DFT results

Q: What does DFT-PBEsol give for fluorite-type CoSi2 (-1% (001) biaxial strain)?
A: The density of electronic states g(E) within roughly 0.2 eV on either side of the Fermi level is 0.341 states/eV per atom, the average v_F is 7.482 10⁵ m/s, the energy difference ΔE with respect to the unstrained lattice is 1.781 meV atom⁻¹ and the average of the two in-plane principal stresses (tension taken as positive) is -2.292 GPa.

Task: estimate the DFT-PBEsol result for TaW6Mo [#166] (under +4.5% shear between [0001] and [1-100]).
Answer: density of electronic states g(E) within roughly 0.2 eV on either side of the Fermi level 0.400 states/eV per atom, energy difference ΔE with respect to the unstrained lattice 15.41 meV atom⁻¹ and shear stress 6.933 GPa